AgYBaSe3(001) slab [P21/m], Se-terminated, with YSe beneath, from the bulk band edges
functional: r²SCAN+rVV10
electron affinity: 3.98 eV

triclinic RuP4, H interstitial
functional: r²SCAN with HSE06 band edges
transition level above valence band (+1/-1): 1.25 eV
transition level below conduction band (+1/-1): 0.67 eV

ZnHgMg2Se4 [I-42m], antisite Zn on the Mg sublattice, in the growth environment that most promotes this defect
functional: r²SCAN+rVV10 with HSE06 band edges
formation energy with Fermi level at valence band top (charge +2): 0.32 eV
formation energy with Fermi level at valence band top (charge 0): 0.00 eV

PdAs2O6(10-10) slab [P-31m], terminated by 2 O, with As beneath, from the bulk band edges
functional: DFT-HSE06
electron affinity: 7.06 eV